vdW-DF2 run on Hf(OiPr)4 adsorbed on bare W(110), coverage 0.67 per nm², intact finished: shortest Hf(adsorbate)-W(surface) bond length = 2.90 Å